We ran PBE on the (110) surface of Pd2GeSi (space group P4/mmm) (6.5 Å film) and found that its work function Φ is 4.6 eV.